Calculated properties

| Crystal | Space group | Method | Magnetic moment [μB/atom] |
|---|---|---|---|
| MgSnGeO4 | Pnma | PBEsol | 0.00 |